Computed values

CsLi$_2$H$_3$O$_3$ (space group #11) | DFT-LDA | computed maximum bandgap in the neighbourhood of the Fermi energy 4.180 eV | computed gap between the highest occupied and lowest unoccupied levels 4.180 eV
Zr2TiGeO8 (space group Imm2), neutral Zr vacancy (site 1 of 2), 36-atom cell | HSE06 hybrid DFT (remark: doubtful) | computed maximum bandgap in the neighbourhood of the Fermi energy 1.426 eV | computed gap between the highest occupied and lowest unoccupied levels 1.244 eV | net spin magnetic moment per cell 2 Bohr magnetons | highest spin magnetic moment among all atomic sites 1.170 Bohr magnetons
V$_2$OF$_4$ (space group #2), titanium on the vanadium site ($\mathrm{Ti_{V}}$), substituted fraction x = 1/8 | HSE06 hybrid DFT | computed maximum bandgap in the neighbourhood of the Fermi energy 1.843 eV | computed gap between the highest occupied and lowest unoccupied levels 1.843 eV | net spin magnetic moment per cell 15 Bohr magnetons | highest spin magnetic moment among all atomic sites 2.304 Bohr magnetons
stannite CZSiS (space group #121), gallium on the zinc site (GaZn), substituted fraction x = 1/4 | DD-RSH-CAM | computed maximum bandgap in the neighbourhood of the Fermi energy 1.400 eV | computed gap between the highest occupied and lowest unoccupied levels 0.000 eV; vs expt.: undoped Cu2ZnSiS4 (α, orthorhombic): band gap 3.04 eV